Computed values

| Crystal | Case | Theory | Remark | Result |
|---|---|---|---|---|
| the reaction HN(CH3)2* → N(CH3)2* + H* on Si-terminated CoSi2(111) | - | harmonic transition-state theory on RPBE//rev-vdW-DF2 | - | log10 of the forward rate constant in s⁻¹ (200 °C) 5.2; log10 of the forward rate constant in s⁻¹ (300 °C) 6.7; log10 of the forward rate constant in s⁻¹ (400 °C) 7.8; log10 of the backward rate constant in s⁻¹ (300 °C, per site at unit coverages) 7.7; log10 of the reaction probability per collision from the gas (300 °C) -7.0 |
| Al(CH3)3(a) → Al(CH3)2(a) + CH3(a) on aluminum-precovered ruthenium (0001) at 13.8 Al nm⁻² | surface cell area 1.02 nm² | harmonic transition-state theory on RPBE//rev-vdW-DF2 | an adsorbed state may be short-lived; the surface itself rearranges; may be too fast, as any rise to the separated fragments isn't counted; the reactant is unbound in this method, so this means little | log10 of the forward rate constant in s⁻¹ (200 °C) 11.7; log10 of the forward rate constant in s⁻¹ (300 °C) 11.9; log10 of the forward rate constant in s⁻¹ (400 °C) 12.1 |
| the reaction cyclo[CH(CH2CH3)CH2CH2CH2CH2]* → cyclo[C(CH2CH3)CH2CH2CH2CH2]* + H* on Al-terminated RuAl(100) | - | harmonic transition-state theory on r2SCAN+rVV10//rev-vdW-DF2 | the same calculation in rev-vdW-DF2 missed its lab check on barriers | log10 of the forward rate constant in s⁻¹ (200 °C) -4.0; log10 of the forward rate constant in s⁻¹ (300 °C) -1.2; log10 of the forward rate constant in s⁻¹ (400 °C) 0.8; log10 of the backward rate constant in s⁻¹ (300 °C, per site at unit coverages) 2.9; log10 of the reaction probability per collision from the gas (300 °C) -13.1 |
| c-C5H5(a) + O(a) → c-[CCHCHCHCH](a) + OH(a) on Mo(111) | - | harmonic transition-state theory on r2SCAN+rVV10//rev-vdW-DF2 | the same calculation in rev-vdW-DF2 missed its lab check on barriers; the barrier may be far too high, as the path may not begin at the reactant's lowest pose | log10 of the forward rate constant in s⁻¹ (200 °C, per site at unit coverages) -0.9; log10 of the forward rate constant in s⁻¹ (300 °C, per site at unit coverages) 1.4; log10 of the forward rate constant in s⁻¹ (400 °C, per site at unit coverages) 3.1; log10 of the backward rate constant in s⁻¹ (300 °C, per site at unit coverages) 5.4 |
| surface decomposition of SiBr2I2* to SiBr2I* + I* on the Si termination of tetragonal-phase MoSi2(112) | - | harmonic transition-state theory on optB88-vdW//rev-vdW-DF2 | the same calculation in rev-vdW-DF2 missed its lab check on barriers; an adsorbate has partly split | log10 of the forward rate constant in s⁻¹ (200 °C) 7.0; log10 of the forward rate constant in s⁻¹ (300 °C) 8.0; log10 of the forward rate constant in s⁻¹ (400 °C) 8.6 |
| elementary step MoF5* + SiI3* → MoF4* + SiFI3* on Si-terminated Mo3Si(110) | - | harmonic transition-state theory on RPBE//rev-vdW-DF2 | - | log10 of the forward rate constant in s⁻¹ (200 °C, per site at unit coverages) -2.1; log10 of the forward rate constant in s⁻¹ (300 °C, per site at unit coverages) 0.5; log10 of the forward rate constant in s⁻¹ (400 °C, per site at unit coverages) 2.3 |
| dissociation of adsorbed COH into adsorbed CO and H on Rh(111) | - | harmonic transition-state theory on r2SCAN+rVV10//rev-vdW-DF2 | the same calculation in rev-vdW-DF2 missed its lab check on barriers; the slab's lower magnetic state isn't used | log10 of the forward rate constant in s⁻¹ (200 °C) 3.1; log10 of the forward rate constant in s⁻¹ (300 °C) 4.8; log10 of the forward rate constant in s⁻¹ (400 °C) 6.0; log10 of the backward rate constant in s⁻¹ (300 °C, per site at unit coverages) -2.7 |
| reaction N2* → 2 N* on Co/Si-terminated CoSi(100) precovered with 15.4 Si per nm² | surface cell area 1.17 nm² | harmonic transition-state theory on rev-vdW-DF2 | this method missed its lab check on clean surfaces' barriers; the surface itself rearranges | log10 of the forward rate constant in s⁻¹ (200 °C) 1.3; log10 of the forward rate constant in s⁻¹ (300 °C) 2.6; log10 of the forward rate constant in s⁻¹ (400 °C) 3.5; log10 of the backward rate constant in s⁻¹ (300 °C, per site at unit coverages) -16.1; log10 of the reaction probability per collision from the gas (300 °C) -9.5 |
| reaction CH2CC(O)CHCCC* + O* → CHCC(O)CHCCC* + OH* on the Ir(211) surface | - | harmonic transition-state theory on r2SCAN+rVV10//rev-vdW-DF2 | the same calculation in rev-vdW-DF2 missed its lab check on barriers; a much lower path may exist | log10 of the forward rate constant in s⁻¹ (200 °C, per site at unit coverages) -9.1; log10 of the forward rate constant in s⁻¹ (300 °C, per site at unit coverages) -5.4; log10 of the forward rate constant in s⁻¹ (400 °C, per site at unit coverages) -2.7; log10 of the backward rate constant in s⁻¹ (300 °C, per site at unit coverages) -5.0 |
| splitting of Ti(CH2)(CH3)* into Ti(CH3)* and CH2* on the C54-TiSi2(111) surface with silicon as the outermost layer | - | harmonic transition-state theory on optB88-vdW//rev-vdW-DF2 | the same calculation in rev-vdW-DF2 missed its lab check on barriers | log10 of the forward rate constant in s⁻¹ (200 °C) 7.9; log10 of the forward rate constant in s⁻¹ (300 °C) 8.9; log10 of the forward rate constant in s⁻¹ (400 °C) 9.7; log10 of the backward rate constant in s⁻¹ (300 °C, per site at unit coverages) 7.9 |
| reaction Ni(cyclo[C(CHCH3)CHCHCHCH])* → Ni* + cyclo[C(CHCH3)CHCHCHCH]* on Al/Ni-terminated NiAl(110) precovered with 2.1 I per nm² | surface cell area 0.94 nm² | harmonic transition-state theory on optB88-vdW//rev-vdW-DF2 | the same calculation in rev-vdW-DF2 missed its lab check on clean surfaces' barriers; only an estimate, as no saddle converged | log10 of the forward rate constant in s⁻¹ (200 °C) -5.7; log10 of the forward rate constant in s⁻¹ (300 °C) -2.5; log10 of the forward rate constant in s⁻¹ (400 °C) -0.3; log10 of the backward rate constant in s⁻¹ (300 °C, per site at unit coverages) 4.0 |
| surface reaction TaI* + H* → Ta* + HI* on the Si-terminated TaSi2(10-12) surface | - | harmonic transition-state theory on r2SCAN+rVV10//rev-vdW-DF2 | the same calculation in rev-vdW-DF2 missed its lab check on barriers | log10 of the forward rate constant in s⁻¹ (200 °C, per site at unit coverages) -18.1; log10 of the forward rate constant in s⁻¹ (300 °C, per site at unit coverages) -12.6; log10 of the forward rate constant in s⁻¹ (400 °C, per site at unit coverages) -8.7; log10 of the backward rate constant in s⁻¹ (300 °C, per site at unit coverages) 12.1 |
| decomposition of surface-bound SiHOH to OH* and SiH* on Ru/Si-terminated CsCl-type RuSi (110) | - | harmonic transition-state theory on r2SCAN+rVV10//rev-vdW-DF2 | the same calculation in rev-vdW-DF2 missed its lab check on barriers | log10 of the forward rate constant in s⁻¹ (200 °C) -2.3; log10 of the forward rate constant in s⁻¹ (300 °C) 0.2; log10 of the forward rate constant in s⁻¹ (400 °C) 2.0; log10 of the backward rate constant in s⁻¹ (300 °C, per site at unit coverages) 8.6 |
| dissociation of adsorbed SiH3OH into adsorbed SiH2OH and H on W(110) | - | harmonic transition-state theory on optB88-vdW//rev-vdW-DF2 | the same calculation in rev-vdW-DF2 missed its lab check on barriers; it probably has a faster way to split | log10 of the forward rate constant in s⁻¹ (200 °C) 12.9; log10 of the forward rate constant in s⁻¹ (300 °C) 12.9; log10 of the forward rate constant in s⁻¹ (400 °C) 13.0; log10 of the backward rate constant in s⁻¹ (300 °C, per site at unit coverages) 9.7; log10 of the reaction probability per collision from the gas (300 °C) 0.0 |